Computed values

Calculations on Cr_Si (site 5 of 5) in 15R-silicon carbide (R3m, no. 160) (sublattice concentration 1/35) with r²SCAN yield a net spin moment of the cell of 2 μB and a largest spin moment on one atom of 1.829 μB.

Calculations on W substituting for Al (4-fold site) in Ca2Al2O5 (Ima2) (1 in 8) with MVS yield a net spin moment of the cell of 0.996 μB and a largest spin moment on one atom of 0.683 μB.

With BEEF-vdW, we obtain for a neutral Sr vacancy (site 2 of 2) in Sr4AuN2I (R-3m) (32-atom cell) a net spin moment of the cell of 1.992 μB and a largest spin moment on one atom of 0.422 μB.

Calculations on Hf substituting for Cu in CuBC4N4 (P-43m) (1 in 4) with r²SCAN yield a net spin moment of the cell of 1 μB and a largest spin moment on one atom of 0.215 μB.

With HSE12, we obtain for K substituting for Sr (site 3 of 3) in Sr3CaFe4O12 (Amm2) (1 in 6) (remark: doubtful) a net spin moment of the cell of 31 μB.

Calculations on Se_N in magnesium cyanamide (R3̄m, no. 166) (sublattice concentration 1/32) with GGA-PBEsol yield a net spin moment of the cell of 1 μB and a largest spin moment on one atom of 0.152 μB.

With r²SCAN, we obtain for a neutral Al vacancy (next to 1 As and 3 Sb) in Al4P2AsSb (P3m1) (72-atom cell) (remark: doubtful) a net spin moment of the cell of 0.500 μB and a largest spin moment on one atom of 0.040 μB.

Calculations on Ag_Se× (3-fold site) in a sheet of Ag1 B1 Se2 (supercell of 32 atoms) with r²SCAN yield a net spin moment of the cell of 1 μB and a largest spin moment on one atom of 0.165 μB.